formula  space group  theory  formation energy [eV/atom]
AgTe2  Pa-3  r2SCAN+rVV10  -0.03
PdGaS<sub>3</sub>  No. 12  r2SCAN+rVV10  -0.54